First-principles data

Within LAK on r2SCAN geometries, a Ga atom (bonded to 5 O and 1 H; to 5 O without the defect; 1.96 Å from the defect) at an O vacancy holding two H (charge 0; as two H on metals; the missing O was bonded to 1 Ga and 3 Zn; nearest metals Zn at 1.7 Å, Zn at 1.9 Å, Zn at 1.9 Å, Ga at 2.4 Å and In at 3.5 Å) in amorphous In-Ga-Zn oxide (In:Ga:Zn = 1:2:1) (remark: such values missed their lab check; a learned potential made the glass; includes a lasting rearrangement of the glass) is found to have a quadrupole coupling C_Q of ⁷¹Ga of 23.1 MHz.

A Ga atom (neighbours O at 1.90, 1.93, 1.93 and 1.98 Å; H at 1.68 Å; nearest metal Zn at 3.03 Å; 1.68 Å from the defect) at an O vacancy holding one H (charge -1; as H on metal; the missing O was bonded to 2 In and 1 Ga; nearest metals In at 1.4 Å, In at 2.1 Å, Ga at 2.7 Å, Ga at 3.2 Å and Zn at 3.2 Å) in low-density a-InGaZnO4 model with ρ = 5.53 g·cm⁻³ was studied in HSE06 on r2SCAN geometries (remark: such values missed their lab check; a learned potential made the glass; it may ionize in a larger cell; metals trap two of the electrons, and in HSE06 such forms are almost never as stable as charge +1), where its quadrupole coupling C_Q of ⁷¹Ga equals 13.1 MHz and its field-gradient asymmetry η equals 0.13.

A Ga atom (bonded to 5 O; 2.62 Å from the defect) at interstitial H (charge -1; as a hydroxyl; nearest metals Zn at 2.5 Å, Ga at 2.6 Å, Zn at 2.6 Å, Zn at 2.6 Å and In at 2.7 Å) in amorphous oxide with a metal composition of In:Ga:Zn = 3:1:2 was studied in DFT-r2SCAN (remark: such values missed their lab check; a learned potential made the glass; it may ionize in a larger cell; metals trap two of the electrons, and in HSE06 such forms are almost never as stable as charge +1; includes a lasting rearrangement of the glass), where its quadrupole coupling C_Q of ⁷¹Ga equals 11.2 MHz and its field-gradient asymmetry η equals 0.30.

Within DFT-r2SCAN, a Ga atom (bonded to 5 O; 2.59 Å from the defect) at interstitial H (charge +1; as a hydroxyl; nearest metals Zn at 2.4 Å, Ga at 2.6 Å, Ga at 2.6 Å, Zn at 2.8 Å and Zn at 2.8 Å) in amorphous gallium-zinc oxide (5:1 Ga:Zn) (remark: such values missed their lab check; a learned potential made the glass) is found to have a quadrupole coupling C_Q of ⁷¹Ga of -16.3 MHz and a field-gradient asymmetry η of 0.34.